According to SCAN, LiMo$_{2}$O$_{4}$ in Fd$\bar{3}$m (remark: doubtful: it includes the strain energy of another functional's geometry) has a formation energy per atom of -1.92 eV per atom. At the DFT-PBE level, Bi2FeAlO6 in R-3 (+2% biaxial strain in the (0001) plane, other dimensions held) (remark: doubtful) shows an effective mass of electrons of 1.93 mₑ.